| crystal | symmetry | theory | result | experiment |
|---|---|---|---|---|
| Eu4MnS5 | I4/m | DFT (PBE) | formation energy -1.8 eV atom⁻¹ | - |
| Lu2Mn3Fe | R-3m | r2SCAN meta-GGA | theoretical density 8.82 g/cc; signed distance to the hull of all other phases (positive above) 70 meV atom⁻¹; cohesive energy per atom 3.87 eV atom⁻¹; electronic density of states at the Fermi level N(EF) 0.92 per eV per atom | - |
| KVTeO6 | P3 | r²SCAN+rVV10 | total magnetic moment per atom 0.0 Bohr magnetons per atom | - |
| CrMoO4 | P-421m | r²SCAN+U | calculated lowest direct bandgap 1.21 eV | - |
| GaRh3Se5 | Pmn21 | r²SCAN+rVV10 | shear modulus G 64 GPa; modulus of elasticity in tension 163 GPa | - |
| Ni(OH)2 | P-3m1 | DFT (PBE) | theoretical density 3.76 g/cc; signed distance to the hull of all other phases (positive above) 133 meV atom⁻¹; cohesive energy per atom 3.94 eV atom⁻¹ | density = 3.97 g/cm³ (β) |
| half-Heusler LiCdSb | - | HSE06 hybrid DFT | calculated lowest direct bandgap 1.05 eV | - |
| BeCN2 | R-3m | r²SCAN+rVV10 | formation energy -0.3 eV atom⁻¹ | - |
| Pb2CdI6 | P-3m1 | HSE06 hybrid DFT | calculated bandgap energy 2.8 eV | - |
| Tb5Ga3 | I4/mcm | r2SCAN meta-GGA | theoretical density 8.07 g/cc; signed distance to the hull of all other phases (positive above) 14 meV atom⁻¹; electronic density of states at the Fermi level N(EF) 0.82 per eV per atom | - |
| Cr2ZrWO8 | P2 | r2SCAN meta-GGA | total magnetic moment per atom 0.0 Bohr magnetons per atom | - |
| CuB9N9I | P3 | HSE06 hybrid DFT | calculated lowest direct bandgap 3.14 eV | - |